First-principles data

| formula | symmetry | case | method | remark | result |
|---|---|---|---|---|---|
| amorphous multicomponent oxide with In, Ga and Zn cations in a mole ratio of 2:1:3 | - | nearest metal to an H on metal at an O vacancy holding one H (charge -1; with two electrons trapped on metals) | r²SCAN | such values missed their lab check, which had only other elements; a learned potential made the glass; most sites may ionize in a larger cell; some sites aren't minima in HSE06; some sites include a lasting rearrangement of the glass; most sites are probably less stable than at charge +1 | site-averaged magnitude of C_Q for ¹¹⁵In (8 sites with In in that position) 243 MHz; unsigned quadrupolar coupling C_Q of the ¹¹⁵In nucleus, lowest value among 8 sites where the species is In 149 MHz; max abs(C_Q) for ¹¹⁵In over 8 sites where that atom is In 335 MHz; SD (1σ) of abs(C_Q) for ¹¹⁵In over 8 In sites 82 MHz; ¹¹⁵In quadrupole coupling constant magnitude C_Q averaged over the 3 sites where the ¹¹⁵In bonds to 4 O and 1 H 247 MHz; ¹¹⁵In quadrupole coupling constant magnitude C_Q averaged over the 5 sites where the ¹¹⁵In bonds to 5 O and 1 H 241 MHz |
| Ga-Zn-O in the amorphous phase (Ga:Zn at. ratio 2:1) | - | Ga atom (bonded to 5 O; 3.85 Å from the defect) at an O vacancy (charge 0; the missing O was bonded to 3 Ga; nearest metals Ga at 1.3 Å, Ga at 1.8 Å, Ga at 2.9 Å, Zn at 3.4 Å and Ga at 3.5 Å) | HSE06 on r²SCAN geometries | such values missed their lab check; a learned potential made the glass; includes a lasting rearrangement of the glass | nuclear quadrupole coupling constant C_Q of ⁷¹Ga -11.2 MHz |
| Si | - | bismuth–silicon complex (Bi_Si–Siᵢ), total spin moment of 1 μB in the 0 charge state and 0 μB in the -1 charge state | HSE | it has rearranged away from the named sites; such barriers missed their lab check, and real ones can be far lower | E_b,n (classical, CC diagram, q = 0 before capture) 0.35 eV; electron capture barrier from Marcus theory (initial charge state 0) 0.23 eV |
| Ta₂N | P3̄1m, #162 | Heᵢ migration | RPBE on rescaled r²SCAN geometries | not checked against measurements; reaching this path from the most stable site may cost more | energy barrier to diffusion parallel to the (001) plane uncorrected for zero-point vibrations 0.24 eV; activation energy for migration in the (001) plane including r2SCAN zero-point energy 0.20 eV |
| AlN(101̄0) surface with one NH₂ on every surface Al atom and one H on every surface N atom | - | etch step *Al + *NH2 + HF(g) + NH3(g) → *Al-F + NH3(g) + NH3(g) (HF turning NH2 into NH3, with NH3 as the proton's relay), in-plane cell area of 0.93 nm² | RPBE//r²SCAN+rVV10 | not checked against measurements; a barrierless path may exist; a higher saddle may lie on the way; the saddle covers only a later part of the step | energy barrier measured from the path's initial state 0.56 eV; energy of the transition state with respect to the infinitely separated reactants -0.09 eV |
| Si2N2O | Cmc21 | B on Si's site next to C on N's site, charge -1, spin 1/2, about C1 symmetry, nucleus: O with 1 B at 1.49 Å and 1 Si at 1.59 Å, 2.56 Å from the atom with the most spin | PBEsol on HSE06 geometries | - | ¹⁷O Fermi contact term -11.8 MHz; anisotropic part b of the ¹⁷O hyperfine interaction (A∥ = a_iso + 2b) -5.49 MHz; ¹⁷O nuclear quadrupole coupling e²Qq/h -6.04 MHz; ∫(ρ↑ − ρ↓) dV over the atom's Voronoi cell 0.035 electrons |
| Ge(111), with one H on each top Ge atom | - | etch step (*Ge)GeH3 + *Ge-H → *Ge + *Ge + GeH4(g) (GeH4 leaving, with a neighbour's H; once the site has reacted with 2 H2), 1.25 nm² cell | transition-state theory on HSE06-D3(BJ)//r²SCAN+rVV10 | r2SCAN+rVV10 missed its lab check on barriers | log10 of the barrier-crossing rate constant in s⁻¹ at 25 °C -8.4; log10 of the barrier-crossing rate constant in s⁻¹ at 250 °C 1.2; log10 of the barrier-crossing rate constant in s⁻¹ at 600 °C 6.3 |
| reaction Al(CH3)3(g) + RuO4(g) → RuAl(s) + 3 CO(g) + 9/2 H2(g) + 1/2 O2(g) | - | - | ωB97M-V with measured sublimation enthalpies and rev-vdW-DF2's formation energy of the solid | this method missed its lab check | ΔH_r at 298 K -3.49 eV |
| bare (111)-oriented aluminum surface | - | C atom (bonded to 3 H and N; one of 4 alike) of intact adsorbed Hf(NEtMe)4, 0.69 nm⁻² coverage | r²SCAN ΔSCF on r²SCAN+rVV10 geometries | its lab check passed, but had no case like this | C 1s BE (vs. E_F, one-point calibration to experiment) 285.79 eV |
| polar orthorhombic (Pca21) HfO2 with Ga on 9.38% of the cation sites and V on 9.38% of the cation sites | - | stress-free, one quasi-random Hf26Ga3V3O64 cell | r²SCAN+rVV10 | - | mean Bader net atomic charge on gallium 2.01 e; mean Bader net atomic charge on hafnium 2.73 e; mean Bader net atomic charge on vanadium 2.36 e; mean Bader net atomic charge on oxygen -1.31 e |
| Rh(430) surface | Fm3̄m, #225 | off-cut from (110), not reconstructed | r²SCAN+rVV10 on rescaled PBEsol geometries | not checked against measurements; run without spin, though a magnetic state lies lower | surface formation energy 3.11 J m-2 |
| α-cristobalite SiO₂(101) surface with 4.9 single silanol groups/nm² | - | reaction O-H* + SiMe(OMe)3 + H2O → O-SiMe(OMe)2* + MeOH + H2O (first ligand exchange), simulation cell of area 1.63 nm² | transition-state theory on r²SCAN+rVV10 | this method missed its lab check on barriers | log10 of the first-order rate constant in s⁻¹ for barrier crossing from the adsorbed state at 100 °C -4.5; log10 of the first-order rate constant in s⁻¹ for barrier crossing from the adsorbed state at 200 °C -1.3; log10 of the first-order rate constant in s⁻¹ for barrier crossing from the adsorbed state at 300 °C 0.8; log10 of the first-order rate constant in s⁻¹ for barrier crossing from the adsorbed state at 400 °C 2.3 |
| gas-phase reaction between B(CH₃)₃ and NH₂ yielding B(CH₂)(CH₃)₂ and NH₃ by abstraction | - | - | transition-state theory with Eckart tunneling on PBE0-D3(BJ)//ωB97X-D3(BJ) | - | decadic logarithm of the reaction rate constant in cm³ per molecule per second at 100 °C in the high-pressure limit -13.8; decadic logarithm of the reaction rate constant in cm³ per molecule per second at 200 °C in the high-pressure limit -13.6; decadic logarithm of the reaction rate constant in cm³ per molecule per second at 300 °C in the high-pressure limit -13.4; decadic logarithm of the reaction rate constant in cm³ per molecule per second at 400 °C in the high-pressure limit -13.3 |
| Ga-Zn-O in the amorphous phase (Ga:Zn at. ratio 1:2) | - | O atom (neighbours Ga at 1.83 Å (which has 4 O), Zn at 1.88 Å (4 O), Zn at 1.92 Å (4 O); 3.75 Å from the defect) at an O vacancy (charge +2; the missing O was bonded to 1 Ga and 2 Zn; nearest metals Zn at 2.4 Å, Ga at 2.4 Å, Zn at 3.0 Å, Zn at 3.2 Å and Zn at 3.5 Å) | HSE06 on r²SCAN geometries | such values missed their lab check; a learned potential made the glass | ¹⁷O quadrupolar coupling constant C_Q 5.11 MHz; EFG tensor asymmetry 0.62 |
| tetragonal PbTiO₃ | - | nickel dopant on a titanium site (Ni_Ti) | HSE | less sure for a partly filled d or f shell; a charge may not be stable; a lower state may be missing; the host's gap is unsure; this method missed its lab check | ε(-2/-3) − E_v 2.92 eV; E_c − ε(-2/-3) 0.19 eV |
| GaAs | - | gallium–vacancy complex (Ga_As–V_As), in the q = -1 charge state | r²SCAN | - | Bader effective charge of an individual As atom at a distance of 3.5 Å from the defect center -0.65 e; Bader effective charge of an individual Ga atom at a distance of 3.8 Å from the defect center 0.41 e; Bader effective charge of an individual Ga atom at a distance of 4.1 Å from the defect center 0.45 e; Bader effective charge of an individual As atom at a distance of 4.4 Å from the defect center -0.67 e; Bader effective charge of an individual As atom at a distance of 4.5 Å from the defect center -0.67 e; Bader effective charge of an individual As atom at a distance of 5.1 Å from the defect center -0.64 e |
| H interstitial near where Al₂O₃ meets the (110) face of In₀.₅Ga₀.₅As | - | 0.2 Å into the amorphous Al2O3 from interface 2, the lower (110) face of In0.5Ga0.5As against Al2O3, bonded to 1 As at charge +1, bonded to 1 Al + 1 Ga at charge -1 | HSE | one site in one model; includes a wider rearrangement of the stack; the H stays a proton, with its electrons on the stack's own atoms; this method missed its lab check | effective U for charge state 0 -1.12 eV |
| amorphous Si₃N₄ surface terminated with 4.3 NH₂ and 4.3 NH groups per nm² | - | band of the antisymmetric C-H stretch of CH3 bonded to N (the highest in wavenumber of 3 such; 2 modes per cell) at the reacting site after the step N-H* + Hf(NMe2)4 → N-Hf(NMe2)3* + HNMe2, simulation cell of 1.2 nm² | r²SCAN+rVV10 | not checked against measurements; one small patch, and a learned potential made the glass; the product may have lower forms | absolute IR intensity A per cell (E-field perpendicular to the surface) 0.4 km/mol |
| antipolar orthorhombic (Pbca) HfO2 with Y on 12.5% of the cation sites and compensating vacancies on 3.12% of the O sites | - | clamped to the polar phase's (111) plane at +2% biaxial strain, in its own lowest orientation, one quasi-random Hf28Y4O62 cell | GGA-PBEsol | not checked against measurements | relative energy with respect to the ferroelectric Pca2_1 film -11.3 meV per formula unit |
| diamond(111), with one H on each top C atom | - | band of the bend of CH bonded to three C (mixed with the motion of the slab's own bonds; 10 modes per cell) at the reacting site before the step C-H* + Hf(NMe2)4 → C-Hf(NMe2)3* + HNMe2, 0.9 nm² cell | r²SCAN+rVV10 | - | harmonic wave number of the lowest-energy mode in the band 1244 cm-1; highest harmonic frequency in the band 1292 cm-1 |
| 4H-SiC | - | arsenic–magnesium complex (As_Si–Mg_Si), 4H polytype, charge +1, spin 1, on the hexagonal site of Si and the quasi-cubic site of Si, about Cs symmetry, nucleus: As with 4 C at 1.87 to 1.94 Å, part of the defect, 5.0 Å from the atom with the most spin | PBEsol on HSE06 geometries | the isotropic part lacks core polarization; in a test radical the isotropic part was over 25% off the all-electron value | Fermi contact hyperfine constant of ⁷⁵As 0.28 MHz; ⁷⁵As anisotropic hyperfine constant b (A∥ = a + 2b) 0.61 MHz |
| In on Hf's site near the interface of amorphous HfO2 on amorphous In3GaZn2O8 | - | 2.1 Å into the amorphous HfO2 from interface 2, at a site bonded to 7 O | HSE | one site in one model; a metastable level; the glass itself may hold the carrier; this method missed its lab check | Fermi level above the amorphous In₃GaZn₂O₈ VBM at which charge states 0 and -1 have equal formation energy 0.74 eV; energy from the 0/-1 transition level up to the amorphous In₃GaZn₂O₈ CBM 1.52 eV; Fermi level above the amorphous HfO₂ VBM at which charge states 0 and -1 have equal formation energy 0.68 eV; energy from the 0/-1 transition level up to the amorphous HfO₂ CBM 4.87 eV |
| α-Al2O3 | R-3c | interstitial W, charge +2, spin 1, about S6 symmetry, nucleus: O with 4 Al at 1.89 to 2.17 Å and 1 W at 2.08 Å, 2.08 Å from the atom with the most spin, mean of 6 alike | DD-PBE0 on HSE06 geometries | - | ¹⁷O Fermi contact term 0.23 MHz; anisotropic part b of the ¹⁷O hyperfine interaction (A∥ = a_iso + 2b) 2.66 MHz; ¹⁷O nuclear quadrupole coupling e²Qq/h 1.45 MHz; ∫(ρ↑ − ρ↓) dV over the atom's Voronoi cell 0.076 electrons |
| the reaction Mo(C6H6)2* → Mo(C6H6)* + C6H6* on Mo(110) precovered with 9.1 NH per nm² | - | 1.75 nm² cell | optB88-vdW//rev-vdW-DF2 | the same calculation in rev-vdW-DF2 missed its lab check on clean surfaces' barriers; the layer has a lower arrangement that the search missed; the barrier may be too high, as the path starts above the reactants' lowest state; the saddle has no imaginary mode on a rigid slab; any barrier to entering the layer is left out; DFT didn't follow the whole path | transition-state energy referenced to the vapor-phase reactant -0.05 eV |
| In-Zn-O in the amorphous phase (In:Zn at. ratio 1:5) | - | H atom (of a hydroxyl; nearest O at 0.999 and 1.61 Å; its O has Zn at 1.99 Å (which has 4 O), Zn at 2.04 Å (4 O), Zn at 2.07 Å (5 O)) at interstitial H (charge +1; as a hydroxyl; nearest metals Zn at 2.3 Å, Zn at 2.4 Å, Zn at 2.6 Å, Zn at 2.7 Å and Zn at 2.8 Å) | HSE06 on r²SCAN geometries | such values missed their lab check, which had only other elements; a learned potential made the glass; includes a lasting rearrangement of the glass | ²H C_Q 0.190 MHz; EFG tensor asymmetry 0.03 |
| O vacancy near the interface of Hf₀.₅Zr₀.₅O₂/SiO₂ on Si(001) | - | 0.2 Å into the Si from interface 4, the lower (001) face of Si against SiO2, at a site bonded to 2 Si | HISS | one site in one model; one charge is only metastable; the same calculation in HSE06 missed its lab check | 0/-1 CTL with respect to the VBM of Si 2.96 eV; 0/-2 CTL with respect to the VBM of Si 2.32 eV; -1/-2 CTL with respect to the VBM of Si 1.68 eV |
| AlAs | - | silicon–hydrogen complex (Si_Al–Hᵢ), charge 0, C3v symmetry, local vibrational mode: the highest of 2, mainly a stretch of Si-H | r²SCAN | - | harmonic wavenumber ν̃ 1795 cm-1; harmonic vibrational frequency (64-site supercell, single k-point) 1809 cm-1; harmonic LVM frequency ω after D-for-H substitution at the defect 1287 cm-1; harmonic wavenumber for ²⁸Si → ³⁰Si isotopic substitution at the Si atom of the defect 1793 cm-1 |
| amorphous In-Ga oxide (In:Ga = 2:1) | - | O atom (bonded to 4 In; to 4 In and 1 Ga without the defect; 2.68 Å from the defect) at an O vacancy holding two H (charge +2; as one H on metal and a hydroxyl; the missing O was bonded to 1 In and 2 Ga; nearest metals Ga at 2.0 Å, Ga at 2.1 Å, In at 2.4 Å, In at 3.0 Å and Ga at 3.7 Å) | LAK on r²SCAN geometries | such values missed their lab check; a learned potential made the glass; the sign means little, as η is near 1 | ¹⁷O quadrupolar coupling constant C_Q -1.24 MHz |
| In-Zn-O in the amorphous phase (In:Zn at. ratio 2:1) | - | In atom (neighbours O at 2.09, 2.12, 2.14 and 2.19 Å; H at 2.35 Å; nearest metal Zn at 3.11 Å; 2.16 Å from the defect) at an O vacancy holding one H (charge 0; as H on metal; the missing O was bonded to 2 In and 1 Zn; nearest metals In at 2.1 Å, In at 2.2 Å, Zn at 2.8 Å, In at 3.5 Å and Zn at 3.7 Å) | HSE06 on r²SCAN geometries | not checked against measurements; a learned potential made the glass; it may ionize in a larger cell; this method's Ga and In couplings were 30 to 70% too small in two measured radicals; the isotropic part lacks core polarization; this form is never the stable one in HSE06 | ¹¹⁵In isotropic hyperfine coupling constant 178 MHz; weakest principal hyperfine coupling to the indium-115 nucleus 171 MHz; ¹¹⁵In HFCC (intermediate-magnitude principal component) 172 MHz; ¹¹⁵In hyperfine coupling tensor principal component (largest in magnitude) 192 MHz |
| diffusion of the Si vacancy along the coincidence interface of tetragonal MoSi2(110) with Ti-terminated TiN(111) | - | 4:9 surface unit cells, twist angle 0.1°, in-plane strain in TiN of 0.9% and 0.6% | RPBE | the same calculation in r2SCAN missed its lab check; an idealized interface | migration barrier in the easiest direction minus the bulk's, plus the segregation energy 0.14 eV |
| loss of one H atom from adsorbed SiH(CH₃)₃ to the Ni(111) surface, leaving Si(CH₃)₃* and H* | - | - | RPBE//rev-vdW-DF2 | the path may rise further; it probably has a faster way to split; only an estimate, as no saddle converged; the reactant is unbound in this method, so this means little | E_TS − E_IS, with the adsorbed reactant as initial state 0.44 eV |
| amorphous InGaZnO₄ surface carrying 6.9 × 10¹⁴ OH/cm² | - | band of the Ga-O stretch of OH bonded to Ga (one mode per cell) at the reacting site after the step O-Si(SiCl3)Cl2* + H2O → O-Si(SiCl3)Cl(OH)* + HCl (earlier: Si2Cl6 binds at O-H and loses Cl as HCl; SiCl3 = trichlorosilyl), simulation cell of 1.2 nm² | r²SCAN+rVV10 | such values missed their lab check in r2SCAN+rVV10; one small patch, and a learned potential made the glass; the product may have lower forms | band position (harmonic approximation) 598 cm-1 |